First-principles data

Task: estimate the BEEF-vdW on rev-vdW-DF2 geometries result for an ordered monolayer of the phosphonic acid C10H6F17O3P (R-PO(OH)2 → RPO3* + H2, R = 1H,1H,2H,2H-perfluorodecyl) on clean Cu(100) single-crystal surface (remark: not checked against measurements; a small difference, which magnifies errors).
Answer: differential reaction energy per molecule from 2.25 to 2.63 molecules/nm² (negative = favorable) -1.8 eV and differential reaction energy per molecule from 2.63 to 3.16 molecules/nm² (negative = favorable) -1.6 eV

Task: estimate the RPBE//r²SCAN+rVV10 result for an inhibitor layer of butanoic acid (bound by nPrCOOH → C4H7O* + O* + ½ H2) on clean (110) facet of Mo (cell footprint 1.54 nm²) (remark: r2SCAN+rVV10 missed its lab check on layers' densities and losses; the first product reacted further).
Answer: ΔE_rxn per added molecule, 3.9 → 4.6 nm⁻² 0.14 eV